Simulation summary

| Compound | Space group | Functional | Remark | Formation energy [eV/atom] |
|---|---|---|---|---|
| FeTe | #194 | RPBE | not the ground state | 0.2 |
| ordered Ge1.5Si1.5N4 | #174 | MACE-MPA-0 (machine-learned potential) | - | -0.6 |
| Li2SbNbO6 | #38 | PBE | - | -1.9 |
| Sm2Te3 | Pnma | LDA | - | -1.4 |